DFT results

According to r2SCAN, NbMn3Al8 (space group Pmmm) has a largest atomic moment of 2.74 μB, a magnetisation of 0.00 T and a size of the spin polarisation at Fermi level of 0.00 %. At the r2SCAN+U level, Mn4TiTc3O12 (space group R3c, No. 161) shows a shear modulus of 83 GPa and a Young's modulus of 219 GPa. At the r2SCAN level, ZnBeSe2 (space group Pna2_1, No. 33) shows a density of 4.88 g/cm³, an energy above competing phases of 13 meV/atom and a cohesive energy of 3.46 eV/atom. According to r2SCAN, Ho2Cu2O5 (space group Pna2_1, No. 33) has a bulk modulus of 136 GPa.